Calculations on boron diffusion via Si⁰–Si²⁺–O in Si(001)/SiO2 interface model A (entry 47, d(Si–Si) = 2.36 Å, ∠Si–O–Si = 147°) with charge q = +1 with HSE06 hybrid DFT yield a formation energy referenced to the atom in crystalline Si and the host in the same charge state of 1.70 eV, an energy difference for the hop (final minus initial) of -0.700 eV and a migration barrier of 1.46 eV.